Relaxed structures from a DFT study of a C vacancy near the interface of SiO2 on 4H-SiC(11-20)

They can include metastable forms and reference structures, such as a clean host or a free molecule. Learned potentials proposed many of the starting structures, and made any amorphous part.

A periodic cell (C79H4O57Si106, charge -4), relaxed in r2SCAN:
246
Lattice="10.6618 0 0 0 10.0772 0 0.455 0.5969 26.1351" pbc="T T T"
C 8.102 2.115 0.52
Si 2.809 0.151 0.63
C 2.82 2.08 0.584
C 6.419 9.519 0.619
Si 8.12 0.206 0.728
Si 4.568 5.19 0.74
C 4.553 7.079 0.652
C 10.05 7.22 0.738
Si 6.346 7.623 0.678
Si 1.018 2.635 0.797
Si 6.325 2.722 0.792
C 0.933 4.53 0.783
C 6.335 4.595 0.822
Si 9.92 5.349 0.808
C 1.088 9.515 0.755
Si 1.177 7.67 0.904
Si 5.443 0.145 2.182
Si 0.136 0.167 2.249
Si 3.694 2.666 2.215
Si 9.021 2.728 2.168
C 3.684 4.551 2.241
C 7.274 7.104 2.216
C 3.672 9.619 2.174
C 9.021 9.658 2.221
C 5.46 2.035 2.26
C 0.119 2.053 2.268
C 9.027 4.619 2.274
Si 1.913 5.163 2.314
Si 7.247 5.221 2.334
Si 3.722 7.72 2.271
Si 9.048 7.771 2.255
C 1.985 7.033 2.37
C 2.793 2.055 3.737
C 8.13 2.085 3.72
C 6.36 9.616 3.709
Si 2.812 0.161 3.789
Si 8.124 0.188 3.777
Si 1.02 2.678 3.825
Si 6.344 2.676 3.815
C 1.017 4.562 3.823
C 6.348 4.567 3.816
Si 4.577 5.206 3.814
Si 9.914 5.215 3.831
C 4.614 7.097 3.765
C 9.921 7.114 3.781
Si 6.375 7.736 3.785
C 1.034 9.607 3.762
Si 1.045 7.724 3.852
Si 0.149 0.162 5.345
Si 5.449 0.153 5.319
C 0.127 2.056 5.325
C 5.462 2.053 5.321
Si 3.67 2.67 5.334
Si 9.022 2.688 5.315
C 3.689 4.568 5.318
C 9.018 4.577 5.334
C 7.261 7.101 5.3
Si 9.021 7.743 5.332
C 3.698 9.61 5.268
C 9.02 9.628 5.286
Si 1.922 5.204 5.368
Si 7.237 5.212 5.358
C 1.924 7.1 5.354
Si 3.708 7.747 5.351
C 2.793 2.065 6.833
C 8.131 2.06 6.838
C 4.598 7.088 6.826
C 0.998 9.616 6.85
C 6.371 9.611 6.811
Si 8.108 0.162 6.85
Si 1.049 2.674 6.872
Si 6.343 2.67 6.891
C 1.022 4.572 6.877
C 6.354 4.569 6.868
Si 4.577 5.233 6.873
Si 9.92 5.217 6.877
C 9.907 7.106 6.851
Si 1.039 7.75 6.901
Si 6.333 7.744 6.851
Si 2.928 10.128 7.094
C 5.464 2.063 8.398
C 10.792 2.062 8.408
Si 3.683 2.668 8.378
Si 9.021 2.682 8.388
C 3.69 4.576 8.393
C 9.02 4.575 8.396
Si 1.927 5.238 8.409
Si 7.238 5.209 8.4
C 1.903 7.097 8.405
C 7.243 7.104 8.382
Si 9.012 7.736 8.39
Si 3.695 8.06 8.37
C 9.006 9.618 8.384
Si 5.21 10.132 8.37
Si 10.801 10.236 8.395
Si 2.893 10.145 9.694
C 2.784 2.062 9.912
C 8.123 2.061 9.928
Si 1.041 2.678 9.948
Si 6.336 2.673 9.91
C 1.027 4.573 9.948
C 6.358 4.571 9.941
Si 4.579 5.233 9.913
Si 9.925 5.215 9.916
C 4.594 7.091 9.913
C 9.912 7.104 9.928
Si 1.038 7.75 9.909
Si 6.334 7.747 9.908
C 0.989 9.623 9.945
C 6.355 9.618 9.939
Si 8.097 10.238 9.912
Si 3.653 2.667 11.409
Si 9.004 2.686 11.448
Si 3.71 7.735 11.396
Si 9.042 7.744 11.448
Si 5.427 10.238 11.434
C 5.44 2.062 11.483
C 10.768 2.077 11.521
C 3.695 4.557 11.466
C 9.031 4.576 11.46
Si 1.935 5.212 11.461
Si 7.25 5.212 11.451
C 1.929 7.105 11.462
C 7.281 7.102 11.453
C 3.681 9.603 11.486
C 9.008 9.624 11.469
Si 10.792 10.251 11.453
C 2.73 2.03 12.924
C 4.645 7.036 12.914
Si 6.376 7.744 12.937
C 8.077 2.044 13
Si 1.019 2.72 13.045
Si 6.319 2.681 13.017
C 6.374 4.567 13.027
Si 4.593 5.166 12.98
Si 9.949 5.231 12.955
C 9.954 7.111 13.01
Si 1.076 7.747 12.989
C 1.001 9.618 13.021
C 6.305 9.631 13.005
Si 2.773 10.225 12.968
Si 8.079 10.22 12.976
C 1.078 4.621 13.056
Si 3.56 2.588 14.426
Si 8.966 2.727 14.429
Si 3.855 7.686 14.39
C 9.032 4.609 14.484
Si 7.278 5.3 14.486
C 2.071 7.205 14.54
C 7.261 7.16 14.506
Si 9.02 7.705 14.514
C 3.711 9.525 14.504
C 8.989 9.558 14.475
Si 10.7 10.212 14.497
C 5.348 2.037 14.566
C 10.71 2.033 14.586
C 3.718 4.497 14.592
Si 1.986 5.324 14.584
Si 5.441 10.217 14.568
H 8.495 9.933 15.378
H 2.884 2.095 15.646
O 0.96 5.06 15.837
O 4.752 7.262 15.754
O 5.48 2.7 15.889
O 6.433 5.016 15.873
Si 10.012 5.318 15.898
O 9.691 6.926 15.868
Si 6.288 7.822 15.948
Si 1.781 8.408 15.943
O 0.561 9.475 15.878
O 3.069 9.459 15.868
O 6.189 9.47 15.857
O 8.441 2.348 15.974
O 0.335 2.424 16.013
Si 4.985 4.287 15.959
Si 9.679 2.819 16.926
O 9.607 4.435 17.229
O 4.363 4.612 17.425
O 6.926 7.491 17.436
O 1.636 7.606 17.352
O 9.661 2.086 18.348
Si 1.725 7.794 18.932
Si 7.161 8.125 18.901
Si 4.561 4.28 18.968
O 8.604 8.882 18.989
O 3.305 8.034 19.226
O 5.862 9.069 19.169
O 4.008 2.816 19.304
O 6.124 4.319 19.367
O 0.636 8.923 19.373
O 3.705 10.433 19.626
O 1.4 6.476 19.835
Si 9.316 2.124 19.911
O 3.756 5.32 19.892
Si 4.404 9.024 19.856
Si 9.836 9.216 20.008
O 7.195 7.084 20.14
O 7.765 2.452 20.188
Si 3.308 1.748 20.255
O 1.716 1.994 20.262
O 9.695 0.672 20.469
O 10.174 3.213 20.739
Si 6.87 3.7 20.663
Si 2.474 5.708 20.785
Si 0.994 2.982 21.323
O 7.74 4.874 21.333
O 1.755 4.404 21.392
O 9.734 8.409 21.395
O 4.588 8.653 21.418
Si 7.175 6.362 21.586
O 3.73 1.775 21.809
O 5.793 3.262 21.759
O 3.02 6.616 22.014
O 5.654 6.365 22.152
Si 4.407 7.375 22.398
Si 5.005 2.214 22.69
O 8.11 7.018 22.721
O 1.018 2.307 22.796
Si 8.993 8.367 22.83
O 5.925 0.939 22.979
O 7.997 9.599 23.105
Si 7.212 0.675 23.939
O 8.088 2.044 23.918
O 4.403 7.893 23.911
O 4.527 2.909 24.041
O 10.043 3.772 24.041
O 10.134 8.288 23.969
Si 0.863 3.143 24.185
O 2.235 4.024 24.326
O 7.605 4.572 24.433
Si 8.649 3.311 24.778
Si 3.637 3.667 25.155
Si 3.963 8.353 25.402
Si 10.298 8.98 25.43
O 6.48 10.466 25.37
O 4.324 5.098 25.528
Si 7.768 5.791 25.534
O 7.451 7.414 25.458
O 0.955 9.964 25.522
O 3.861 9.993 25.455
O 9.134 10.114 25.509
O 0.763 2.459 25.64
H 6.024 2.895 25.744
O 9.382 5.643 25.688
O 2.468 7.748 25.695
H 1.917 5.529 26.053

A periodic cell (C79H4O57Si106, charge -3, net moment 1 μB), relaxed in r2SCAN:
246
Lattice="10.6618 0 0 0 10.0772 0 0.455 0.5969 26.1351" pbc="T T T"
C 8.097 2.109 0.521
Si 2.802 0.146 0.628
C 2.817 2.073 0.585
C 6.413 9.514 0.618
Si 8.114 0.202 0.723
Si 4.564 5.183 0.734
C 4.548 7.073 0.651
C 10.045 7.215 0.736
Si 6.341 7.617 0.672
Si 1.014 2.629 0.789
Si 6.321 2.717 0.786
C 0.928 4.525 0.78
C 6.331 4.589 0.82
Si 9.916 5.344 0.8
C 1.081 9.509 0.754
Si 1.172 7.664 0.897
Si 5.437 0.14 2.178
Si 0.127 0.163 2.242
Si 3.69 2.66 2.209
Si 9.016 2.723 2.16
C 3.679 4.545 2.239
C 7.269 7.099 2.215
Si 9.044 7.766 2.248
C 3.666 9.612 2.18
C 9.012 9.653 2.222
C 0.114 2.049 2.266
C 5.455 2.03 2.26
C 9.023 4.614 2.271
Si 1.908 5.157 2.306
Si 7.243 5.217 2.327
Si 3.717 7.711 2.262
C 1.98 7.027 2.367
C 2.788 2.05 3.74
C 8.126 2.08 3.72
C 6.35 9.609 3.715
Si 2.803 0.157 3.782
Si 8.116 0.184 3.772
Si 1.013 2.674 3.817
Si 6.341 2.67 3.809
C 1.014 4.558 3.82
C 6.345 4.562 3.815
Si 4.572 5.194 3.804
Si 9.91 5.209 3.824
C 4.609 7.089 3.76
C 9.917 7.11 3.779
Si 1.039 7.718 3.842
Si 6.373 7.728 3.778
C 1.025 9.603 3.761
Si 5.445 0.149 5.317
Si 0.131 0.163 5.329
C 5.459 2.047 5.321
C 0.124 2.055 5.327
Si 3.669 2.656 5.33
Si 9.016 2.685 5.311
C 3.684 4.556 5.317
C 9.017 4.573 5.333
C 1.922 7.096 5.349
C 7.261 7.095 5.298
Si 3.706 7.735 5.329
Si 9.02 7.736 5.325
C 3.687 9.606 5.278
C 9.007 9.624 5.288
Si 1.918 5.201 5.359
Si 7.237 5.202 5.353
C 2.793 2.039 6.847
C 8.126 2.06 6.841
C 4.608 7.073 6.803
C 9.908 7.102 6.849
Si 6.345 7.737 6.842
C 0.973 9.612 6.84
C 6.356 9.609 6.823
Si 8.103 0.164 6.851
Si 1.043 2.671 6.875
Si 6.336 2.659 6.888
C 1.025 4.573 6.877
C 6.353 4.559 6.869
Si 4.58 5.217 6.862
Si 9.918 5.212 6.872
Si 1.034 7.743 6.89
Si 2.844 10.1 7.048
Si 3.75 8.021 8.286
C 5.448 2.039 8.403
C 10.789 2.067 8.411
Si 3.68 2.677 8.381
Si 9.017 2.688 8.388
C 3.692 4.58 8.388
C 9.021 4.579 8.395
Si 1.934 5.248 8.405
Si 7.24 5.21 8.397
C 1.93 7.125 8.396
C 7.246 7.105 8.379
Si 9.016 7.737 8.387
C 9.005 9.621 8.384
Si 5.265 10.098 8.433
Si 10.793 10.243 8.393
Si 2.884 10.249 9.736
C 2.777 2.103 9.924
C 8.12 2.069 9.928
Si 6.331 2.676 9.916
C 1.029 4.593 9.943
C 6.356 4.577 9.936
Si 4.579 5.244 9.907
Si 9.925 5.226 9.915
C 4.591 7.117 9.889
C 9.924 7.117 9.921
Si 6.348 7.745 9.911
Si 1.05 7.76 9.906
C 1.012 9.638 9.935
Si 8.113 10.248 9.919
Si 1.028 2.702 9.95
C 6.377 9.619 9.957
Si 3.66 2.692 11.423
C 7.288 7.108 11.448
Si 3.713 7.746 11.39
Si 9.052 7.752 11.447
Si 5.437 10.25 11.444
C 5.441 2.072 11.486
C 10.771 2.091 11.519
Si 9.005 2.697 11.451
C 3.7 4.578 11.464
C 9.035 4.587 11.457
Si 1.937 5.228 11.463
Si 7.255 5.217 11.452
C 1.934 7.119 11.457
C 3.682 9.621 11.463
C 9.02 9.635 11.467
Si 10.802 10.265 11.455
C 2.735 2.045 12.924
C 4.651 7.053 12.9
Si 6.384 7.753 12.939
C 8.081 2.057 12.998
Si 1.022 2.734 13.049
Si 6.324 2.694 13.024
C 6.378 4.579 13.025
Si 4.599 5.18 12.984
Si 9.953 5.242 12.957
C 9.959 7.123 13.007
Si 1.081 7.759 12.991
C 1.008 9.631 13.017
C 6.311 9.642 13.004
Si 2.777 10.24 12.966
Si 8.087 10.233 12.978
C 1.082 4.634 13.052
Si 3.566 2.603 14.431
Si 8.972 2.739 14.431
Si 3.861 7.697 14.385
C 9.037 4.621 14.482
Si 7.284 5.312 14.488
C 2.077 7.218 14.534
C 7.266 7.172 14.503
Si 9.026 7.715 14.516
C 3.72 9.536 14.492
C 8.994 9.569 14.473
Si 10.705 10.225 14.5
C 5.354 2.05 14.569
C 10.716 2.046 14.586
C 3.725 4.511 14.59
Si 1.991 5.338 14.586
Si 5.45 10.23 14.574
H 8.502 9.944 15.376
H 2.885 2.107 15.647
O 4.757 7.273 15.743
O 0.964 5.071 15.833
O 3.069 9.48 15.842
O 5.482 2.712 15.887
O 6.437 5.027 15.869
Si 10.017 5.328 15.902
O 9.698 6.937 15.863
Si 1.787 8.42 15.942
O 0.565 9.484 15.874
O 6.195 9.479 15.856
O 0.338 2.437 16.009
O 8.445 2.358 15.971
Si 4.989 4.3 15.967
Si 6.293 7.83 15.953
Si 9.681 2.826 16.93
O 9.609 4.444 17.226
O 1.651 7.618 17.346
O 4.363 4.623 17.426
O 6.928 7.496 17.433
O 9.664 2.09 18.346
Si 1.73 7.794 18.932
Si 7.161 8.128 18.905
Si 4.559 4.277 18.971
O 8.606 8.881 18.983
O 3.311 8.027 19.226
O 5.861 9.072 19.165
O 4.014 2.806 19.287
O 6.122 4.319 19.366
O 0.637 8.92 19.368
O 3.693 10.427 19.624
O 1.4 6.472 19.826
Si 9.314 2.123 19.91
O 3.748 5.306 19.898
Si 4.404 9.024 19.856
Si 9.837 9.214 20.004
O 7.194 7.085 20.139
Si 3.305 1.748 20.246
O 7.763 2.449 20.18
O 1.714 2.007 20.252
O 9.697 0.671 20.463
O 10.168 3.213 20.74
Si 6.87 3.697 20.659
Si 2.467 5.707 20.786
Si 0.99 2.985 21.319
O 7.739 4.871 21.33
O 1.742 4.41 21.402
O 9.73 8.409 21.392
O 4.591 8.655 21.418
Si 7.173 6.358 21.583
O 3.726 1.78 21.801
O 5.796 3.257 21.759
O 3.016 6.62 22.01
O 5.651 6.362 22.15
Si 4.406 7.373 22.392
Si 5.002 2.211 22.682
O 8.108 7.011 22.721
O 1.016 2.302 22.791
Si 8.989 8.361 22.825
O 5.914 0.932 22.978
O 7.99 9.589 23.11
Si 7.201 0.667 23.934
O 8.081 2.034 23.921
O 4.403 7.889 23.909
O 4.525 2.9 24.041
O 10.039 3.765 24.042
O 10.13 8.282 23.967
Si 0.859 3.134 24.179
O 2.229 4.017 24.33
O 7.597 4.563 24.433
Si 8.644 3.303 24.77
Si 3.634 3.66 25.147
Si 3.959 8.347 25.394
Si 10.295 8.974 25.423
O 6.474 10.461 25.372
O 4.319 5.091 25.528
Si 7.764 5.786 25.526
O 7.446 7.409 25.458
O 0.954 9.956 25.522
O 3.86 9.986 25.463
O 9.133 10.108 25.513
O 0.758 2.451 25.638
H 6.017 2.886 25.744
O 9.377 5.638 25.685
O 2.465 7.742 25.695
H 1.912 5.522 26.049

A periodic cell (C79H4O57Si106, charge -3, net moment 1 μB), relaxed in r2SCAN:
246
Lattice="10.6618 0 0 0 10.0772 0 0.455 0.5969 26.1351" pbc="T T T"
C 8.104 2.115 0.517
Si 2.81 0.153 0.615
C 2.822 2.08 0.577
C 4.556 7.079 0.647
C 6.422 9.519 0.611
Si 8.122 0.208 0.72
Si 4.571 5.19 0.727
C 10.053 7.221 0.734
Si 6.35 7.623 0.669
C 1.09 9.516 0.75
Si 1.019 2.636 0.785
Si 6.328 2.723 0.78
C 0.935 4.531 0.778
C 6.337 4.595 0.815
Si 9.922 5.35 0.798
Si 1.18 7.671 0.895
Si 5.449 0.145 2.168
Si 0.133 0.169 2.238
Si 3.696 2.668 2.199
Si 9.021 2.729 2.157
C 3.686 4.553 2.233
C 7.277 7.104 2.211
Si 9.051 7.771 2.246
C 3.676 9.619 2.162
C 9.021 9.658 2.219
C 5.461 2.036 2.252
C 0.119 2.055 2.262
C 9.029 4.62 2.269
Si 1.914 5.164 2.303
Si 7.249 5.222 2.323
Si 3.726 7.719 2.257
C 1.988 7.035 2.366
C 2.791 2.057 3.727
C 8.131 2.086 3.717
C 6.366 9.614 3.701
Si 2.808 0.163 3.752
Si 8.132 0.19 3.772
Si 1.016 2.68 3.813
Si 6.345 2.675 3.803
C 1.018 4.564 3.818
C 6.35 4.566 3.811
Si 4.581 5.205 3.797
Si 9.913 5.215 3.823
C 4.62 7.099 3.758
C 9.924 7.116 3.779
Si 1.045 7.726 3.84
Si 6.386 7.733 3.775
C 1.032 9.611 3.757
C 3.696 9.61 5.234
Si 5.46 0.15 5.299
Si 0.157 0.171 5.34
C 5.457 2.05 5.311
C 0.124 2.063 5.324
Si 3.674 2.681 5.307
Si 9.013 2.688 5.312
C 3.688 4.57 5.306
C 9.021 4.578 5.334
C 1.93 7.105 5.347
C 7.269 7.095 5.298
Si 3.713 7.738 5.325
Si 9.029 7.743 5.328
C 9.025 9.63 5.297
Si 1.921 5.21 5.355
Si 7.24 5.204 5.352
C 2.782 2.098 6.816
C 8.118 2.058 6.838
C 4.605 7.067 6.809
Si 6.347 7.741 6.84
C 6.34 9.6 6.806
Si 2.954 0.157 6.94
Si 8.087 0.16 6.853
Si 1.031 2.696 6.866
Si 6.322 2.65 6.891
C 1.024 4.591 6.876
C 6.352 4.556 6.866
Si 4.581 5.211 6.859
Si 9.918 5.224 6.873
C 9.926 7.118 6.854
Si 1.06 7.759 6.893
C 1.05 9.633 6.859
C 5.42 2.036 8.395
C 10.788 2.074 8.406
Si 3.673 2.684 8.378
Si 9.009 2.684 8.386
C 3.688 4.583 8.392
C 9.019 4.579 8.393
Si 1.937 5.25 8.408
Si 7.235 5.205 8.398
C 1.956 7.138 8.404
C 7.246 7.102 8.38
Si 9.017 7.74 8.388
Si 3.806 7.915 8.376
C 9.01 9.622 8.38
Si 5.035 10.054 8.35
Si 0.146 10.25 8.394
Si 2.902 10.226 9.835
C 2.77 2.092 9.925
C 8.107 2.058 9.921
Si 6.314 2.654 9.906
C 1.027 4.593 9.943
C 6.355 4.559 9.937
Si 4.582 5.21 9.925
Si 9.921 5.222 9.916
C 4.603 7.069 9.931
C 9.928 7.114 9.921
Si 6.346 7.744 9.915
Si 1.053 7.759 9.915
C 1.022 9.637 9.939
C 6.313 9.607 9.931
Si 8.069 10.236 9.9
Si 1.023 2.699 9.952
Si 3.652 2.676 11.43
Si 8.992 2.686 11.447
Si 3.711 7.727 11.418
Si 9.046 7.745 11.447
Si 5.43 10.235 11.445
C 5.431 2.058 11.488
C 10.762 2.085 11.517
C 3.692 4.559 11.475
C 9.03 4.577 11.455
Si 1.932 5.218 11.469
Si 7.249 5.205 11.452
C 1.931 7.11 11.466
C 7.285 7.098 11.451
C 3.675 9.603 11.522
C 9.001 9.627 11.455
Si 10.789 10.261 11.454
C 2.725 2.032 12.932
C 4.648 7.038 12.919
Si 6.382 7.742 12.944
C 8.074 2.046 12.997
Si 6.316 2.681 13.024
C 6.373 4.566 13.027
Si 4.594 5.165 12.994
Si 9.946 5.232 12.958
C 9.953 7.113 13.007
Si 1.073 7.75 12.998
C 0.992 9.622 13.021
C 6.304 9.63 13.011
Si 2.763 10.228 13.004
Si 8.079 10.222 12.977
Si 1.013 2.724 13.052
C 1.076 4.624 13.055
Si 3.559 2.591 14.438
Si 8.963 2.729 14.431
Si 3.856 7.686 14.402
C 9.031 4.61 14.482
Si 7.279 5.3 14.489
C 2.07 7.208 14.542
C 7.262 7.159 14.508
Si 9.019 7.705 14.517
C 3.708 9.526 14.524
C 8.986 9.558 14.474
Si 10.694 10.215 14.504
C 5.348 2.038 14.571
C 10.706 2.036 14.587
C 3.718 4.499 14.597
Si 1.985 5.326 14.591
Si 5.443 10.218 14.582
H 8.486 9.932 15.375
H 2.879 2.092 15.652
O 0.958 5.058 15.836
O 4.756 7.258 15.755
O 5.474 2.7 15.891
O 6.433 5.014 15.872
Si 10.011 5.317 15.903
O 9.694 6.927 15.864
O 0.566 9.477 15.874
O 3.075 9.45 15.882
O 6.192 9.467 15.862
O 8.437 2.348 15.971
O 0.329 2.427 16.009
Si 4.984 4.289 15.971
Si 6.291 7.818 15.959
Si 1.779 8.405 15.955
Si 9.673 2.817 16.93
O 9.6 4.434 17.227
O 4.36 4.616 17.429
O 6.932 7.485 17.437
O 1.63 7.599 17.355
O 9.659 2.08 18.346
Si 1.725 7.789 18.939
Si 7.163 8.124 18.906
Si 4.559 4.275 18.975
O 8.606 8.88 18.984
O 3.306 8.024 19.22
O 5.86 9.065 19.162
O 4.018 2.804 19.294
O 6.123 4.322 19.366
O 0.638 8.921 19.371
O 3.695 10.423 19.622
O 1.397 6.472 19.84
Si 9.313 2.119 19.911
O 3.747 5.307 19.898
Si 4.403 9.018 19.852
Si 9.837 9.213 20.006
O 7.199 7.084 20.143
Si 3.307 1.743 20.247
O 7.762 2.449 20.181
O 1.716 2.001 20.253
O 9.694 0.668 20.468
O 10.17 3.21 20.737
Si 6.871 3.698 20.659
Si 2.468 5.703 20.792
Si 0.991 2.979 21.318
O 7.743 4.869 21.331
O 1.746 4.404 21.403
O 9.732 8.404 21.391
O 4.59 8.648 21.413
Si 7.177 6.356 21.586
O 3.728 1.773 21.803
O 5.794 3.26 21.755
O 3.02 6.613 22.017
O 5.655 6.358 22.151
Si 4.41 7.37 22.391
Si 5.004 2.21 22.68
O 8.111 7.01 22.725
O 1.017 2.299 22.791
Si 8.993 8.36 22.826
O 5.921 0.935 22.974
O 7.997 9.592 23.107
Si 7.209 0.671 23.929
O 8.088 2.038 23.917
O 4.411 7.89 23.906
O 4.529 2.903 24.037
O 10.045 3.771 24.038
O 10.136 8.283 23.966
Si 0.863 3.138 24.175
O 2.232 4.021 24.324
O 7.604 4.569 24.429
Si 8.65 3.308 24.766
Si 3.638 3.667 25.141
Si 3.966 8.352 25.39
Si 10.302 8.979 25.421
O 3.864 9.992 25.449
O 6.481 10.464 25.366
O 4.325 5.097 25.521
Si 7.771 5.791 25.522
O 7.454 7.415 25.455
O 0.96 9.961 25.519
O 9.141 10.114 25.509
O 0.762 2.457 25.636
H 6.025 2.892 25.736
O 9.384 5.644 25.683
O 2.473 7.747 25.693
H 1.918 5.529 26.046

A periodic cell (C79H4O57Si106, charge -3, net moment 1 μB), relaxed in r2SCAN:
246
Lattice="10.6618 0 0 0 10.0772 0 0.455 0.5969 26.1351" pbc="T T T"
C 8.11 2.112 0.518
Si 2.817 0.149 0.622
C 2.829 2.076 0.582
C 4.56 7.076 0.65
C 6.428 9.517 0.614
Si 8.129 0.205 0.72
Si 4.576 5.186 0.732
C 10.057 7.218 0.734
Si 6.353 7.621 0.67
Si 1.026 2.632 0.787
Si 6.334 2.721 0.782
C 0.94 4.527 0.778
C 6.343 4.593 0.817
Si 9.927 5.347 0.798
C 1.096 9.511 0.752
Si 1.184 7.667 0.896
Si 5.454 0.144 2.172
Si 0.143 0.165 2.241
Si 3.703 2.664 2.206
Si 9.03 2.726 2.157
C 3.691 4.548 2.237
C 7.28 7.103 2.212
Si 9.055 7.769 2.246
C 3.682 9.616 2.171
C 9.029 9.655 2.218
C 5.469 2.034 2.256
C 0.128 2.051 2.264
C 9.034 4.618 2.268
Si 1.919 5.16 2.304
Si 7.254 5.22 2.324
Si 3.729 7.714 2.262
C 1.991 7.03 2.367
C 2.802 2.054 3.737
C 8.141 2.084 3.716
C 6.373 9.614 3.706
Si 2.819 0.16 3.769
Si 8.139 0.188 3.769
Si 1.027 2.675 3.815
Si 6.355 2.676 3.803
C 1.024 4.559 3.819
C 6.356 4.566 3.812
Si 4.583 5.198 3.803
Si 9.92 5.212 3.822
C 4.62 7.091 3.762
C 9.925 7.113 3.779
Si 1.049 7.719 3.843
Si 6.383 7.733 3.774
C 1.042 9.604 3.761
C 3.714 9.603 5.245
Si 0.166 0.161 5.342
Si 5.467 0.154 5.299
C 0.14 2.053 5.324
C 5.474 2.054 5.316
Si 3.683 2.662 5.329
Si 9.032 2.687 5.307
C 3.694 4.565 5.318
C 9.024 4.577 5.329
Si 7.245 5.215 5.349
C 7.26 7.106 5.3
Si 3.714 7.735 5.332
Si 9.024 7.741 5.326
C 9.032 9.627 5.29
Si 1.925 5.2 5.359
C 1.928 7.096 5.351
Si 8.119 0.165 6.846
C 2.812 2.038 6.843
C 8.138 2.064 6.834
C 4.59 7.099 6.835
C 9.908 7.104 6.847
Si 6.336 7.746 6.848
C 6.37 9.618 6.815
Si 1.056 2.66 6.871
Si 6.357 2.687 6.874
C 1.027 4.56 6.872
C 6.359 4.579 6.862
Si 4.579 5.232 6.869
Si 9.922 5.211 6.87
Si 1.034 7.742 6.89
C 1.031 9.613 6.859
Si 2.991 10.086 7.017
Si 3.602 7.997 8.346
Si 5.245 10.243 8.338
C 5.481 2.101 8.393
C 10.795 2.06 8.407
Si 3.689 2.676 8.377
Si 9.025 2.685 8.385
C 3.687 4.579 8.39
C 9.022 4.577 8.392
Si 1.919 5.22 8.406
Si 7.242 5.217 8.396
C 1.879 7.079 8.404
C 7.243 7.11 8.378
Si 9.014 7.736 8.386
C 9.014 9.62 8.382
Si 0.149 10.236 8.393
Si 2.9 10.134 9.8
C 2.793 2.049 9.907
C 8.123 2.068 9.925
Si 1.039 2.673 9.948
Si 6.344 2.695 9.918
C 1.027 4.567 9.948
C 6.355 4.589 9.937
Si 4.573 5.243 9.907
Si 9.922 5.213 9.917
C 4.572 7.122 9.888
C 9.908 7.104 9.927
Si 1.027 7.744 9.916
Si 6.327 7.756 9.896
C 1 9.622 9.946
C 6.327 9.632 9.911
Si 8.093 10.246 9.903
Si 3.658 2.672 11.412
C 7.268 7.115 11.442
Si 3.704 7.734 11.405
Si 9.035 7.747 11.447
Si 5.429 10.248 11.438
C 5.442 2.07 11.48
C 10.77 2.08 11.519
Si 9.004 2.691 11.451
C 3.694 4.565 11.46
C 9.028 4.582 11.458
Si 1.931 5.214 11.464
Si 7.248 5.222 11.451
C 1.924 7.108 11.461
C 3.681 9.606 11.513
C 8.998 9.629 11.46
Si 10.786 10.256 11.456
C 2.731 2.038 12.922
C 4.642 7.04 12.908
Si 6.373 7.749 12.938
C 8.078 2.05 12.997
Si 1.017 2.726 13.049
Si 6.322 2.689 13.021
C 6.373 4.574 13.023
Si 4.592 5.168 12.985
Si 9.946 5.236 12.957
C 9.947 7.117 13.005
Si 1.07 7.75 12.994
C 0.994 9.622 13.019
C 6.303 9.637 13
Si 2.764 10.234 12.991
Si 8.078 10.227 12.978
C 1.076 4.626 13.053
Si 3.561 2.596 14.429
Si 8.967 2.732 14.432
Si 3.851 7.689 14.392
C 9.031 4.614 14.482
Si 7.278 5.305 14.487
C 2.068 7.21 14.538
C 7.258 7.165 14.501
Si 9.017 7.709 14.515
C 3.707 9.53 14.511
C 8.985 9.562 14.474
Si 10.696 10.217 14.502
C 5.35 2.044 14.565
C 10.711 2.038 14.587
C 3.718 4.502 14.591
Si 1.984 5.329 14.587
Si 5.44 10.224 14.572
H 8.49 9.938 15.376
H 2.88 2.093 15.642
O 4.752 7.263 15.746
O 0.957 5.063 15.834
O 5.476 2.704 15.885
O 6.432 5.02 15.869
Si 10.01 5.321 15.902
O 9.69 6.93 15.863
O 0.563 9.477 15.874
O 3.071 9.458 15.868
O 6.19 9.472 15.851
O 0.334 2.43 16.008
O 8.442 2.351 15.971
Si 4.984 4.292 15.966
Si 6.288 7.824 15.952
Si 1.779 8.409 15.951
Si 9.678 2.82 16.93
O 9.602 4.437 17.226
O 4.361 4.616 17.426
O 6.929 7.492 17.431
O 1.636 7.603 17.352
O 9.665 2.084 18.346
Si 1.729 7.79 18.936
Si 7.164 8.124 18.902
Si 4.561 4.277 18.972
O 8.609 8.878 18.981
O 3.31 8.028 19.219
O 5.864 9.067 19.162
O 4.012 2.809 19.294
O 6.125 4.317 19.362
O 0.64 8.921 19.369
O 3.702 10.427 19.621
O 1.402 6.472 19.836
Si 9.317 2.12 19.911
O 3.755 5.313 19.895
Si 4.407 9.02 19.852
Si 9.839 9.212 20.004
O 7.199 7.082 20.137
Si 3.309 1.744 20.249
O 7.766 2.448 20.18
O 1.717 1.995 20.255
O 9.696 0.667 20.465
O 10.174 3.209 20.74
Si 6.873 3.697 20.657
Si 2.473 5.704 20.788
Si 0.996 2.979 21.319
O 7.744 4.87 21.328
O 1.753 4.402 21.398
O 9.735 8.404 21.39
O 4.592 8.649 21.414
Si 7.179 6.356 21.583
O 3.732 1.773 21.804
O 5.798 3.258 21.754
O 3.023 6.613 22.015
O 5.659 6.36 22.15
Si 4.413 7.37 22.392
Si 5.009 2.209 22.681
O 8.115 7.01 22.722
O 1.023 2.299 22.793
Si 8.997 8.359 22.825
O 5.926 0.934 22.976
O 8.001 9.59 23.108
Si 7.213 0.67 23.931
O 8.093 2.037 23.918
O 4.413 7.889 23.907
O 4.535 2.902 24.039
O 10.051 3.769 24.04
O 10.14 8.282 23.965
Si 0.869 3.136 24.178
O 2.24 4.019 24.327
O 7.609 4.566 24.43
Si 8.656 3.306 24.767
Si 3.644 3.663 25.145
Si 3.97 8.348 25.392
Si 10.307 8.977 25.421
O 6.486 10.464 25.369
O 4.33 5.094 25.526
Si 7.775 5.789 25.523
O 7.458 7.412 25.456
O 0.966 9.959 25.521
O 3.872 9.988 25.455
O 9.146 10.111 25.509
O 0.769 2.453 25.637
H 6.03 2.889 25.739
O 9.388 5.642 25.683
O 2.477 7.743 25.694
H 1.924 5.525 26.048
